Pt5Cd2AlSi7 (space group Cmm2, #35) by DFT-r2SCAN -> total magnetic moment per atom 0.0 μB/atom
strontium oxyorthosilicate (space group P6_3mc, #186) by DFT-r2SCAN -> formation enthalpy -3.2 eV/atom
NaAg3Ge2O6 (space group P6_322, #182) by DD-RSH-CAM with spin-orbit coupling -> calculated E_gap 2.4 eV
cadmium tin nitride (space group Pna2_1, #33) by DFT-HSE06 -> calculated E_gap 0.8 eV
yttrium tungstate (space group P2_13, #198) by DFT-r2SCAN -> cell volume per atom 22 Å3/atom
Ca4NiAu3 (space group Cm, #8), (110)-oriented surface, no spin by DFT-r2SCAN -> surface energy per unit area 0.7 J/m2
CsPdPtGe2 (space group F222) by DFT-r2SCAN -> formation enthalpy -0.5 eV/atom
hafnium(III) fluoride (space group Pnma, #62) by DFT-r2SCAN -> maximum on-site magnetic moment 0.32 μ_B, magnetization 0.00 T, energy change from FM to the most stable non-FM ordering -19 meV per magnetic atom
Ni4Pt5 (space group C2/m) by DFT-r2SCAN -> maximum on-site magnetic moment 0.99 μ_B, magnetization 0.54 T, absolute value of the spin polarization at EF 70 %, energy change from FM to the most stable non-FM ordering 53 meV per magnetic atom
BaZn3Al2 (space group Pnma, #62) by DFT (LDA) -> total magnetic moment per atom 0.0 μB/atom
AsP3 (space group Pm, #6) by DFT-HSE06 -> calculated Eg^dir 0.37 eV, calculated energy gap including spin-orbit interaction 0.15 eV
BiVWO7 (space group P21), (001) surface by r2SCAN+rVV10 -> ionization energy (IE) calculated with a semilocal XC functional 8.94 eV, semilocal electron affinity χ = E_vac − EC 7.21 eV
Ti21W2O48 (space group Amm2, #38) by r2SCAN+U -> formation enthalpy -3.1 eV/atom
Hg3BeS4 (space group I-42m, #121) by DFT-r2SCAN -> G 22 GPa, Young's modulus (Y) 60 GPa
TlMo2O5 (space group C2/m, #12), (100)-oriented surface by DFT-r2SCAN -> work function Φ 2.9 eV
Nb2BN (space group Cmcm) by DFT-r2SCAN -> total magnetic moment per atom 0.0 μB/atom
In8ZrRu(BO3)10 (space group P-1, #2) by DFT-r2SCAN -> mass density 5.42 g/cc, energy relative to competing phases 41 meV/atom, atomisation energy per atom 5.87 eV/atom
Cs2In2SiSe6 (space group I4/mcm) by DFT-HSE06 -> calculated E_gap 3.2 eV
Zr8TiTa3Pd32Al14 (space group Cmm2, #35) by DFT-r2SCAN -> formation enthalpy -0.8 eV/atom
TaCoSi (space group Pnma) by DFT-r2SCAN -> mass density 11.38 g/cc, energy relative to competing phases -119 meV/atom, atomisation energy per atom 6.46 eV/atom, density of states at the Fermi level 0.22 per eV per atom
SrAcAlTiO6 (space group P4/nmm, #129), (001)-oriented surface by DFT-r2SCAN -> surface energy per unit area 1.4 J/m2
Pt15RuS16 (space group I-4, #82) by DFT-r2SCAN -> formation enthalpy -0.5 eV/atom
GaTh2Hf3N3 (space group Cmcm) by DFT-r2SCAN -> calculated E_gap 0.0 eV
La4AlN3 (space group I4mm) by DFT-r2SCAN -> cell volume per atom 21 Å3/atom